Formula	System	Method	Remark	Total energy relative to the perovskite end members (0.625 SrTiO₃ + 0.375 NdAlO₃) [meV per formula unit]
perovskite SrTiO3 with 3 Nd for Sr and 3 Al for Ti in 8 formula units	one quasi-random cell, stress-free	HSE06 on r2SCAN+rVV10 geometries	not checked against measurements; the frozen 4f shell biases this method	87.7